| crystal | space group | theory | result |
|---|---|---|---|
| Sr2MgSbAs | Cmc21 | r2SCAN+rVV10 | average Sr Bader charge 1.41 e; average Mg Bader charge 1.53 e; average Sb Bader charge -2.14 e; average As Bader charge -2.20 e |
| AgAuGa4 | P4/mmm | DFT-r2SCAN | average Ag Bader charge -0.61 e; average Au Bader charge -1.10 e; average Ga Bader charge 0.43 e |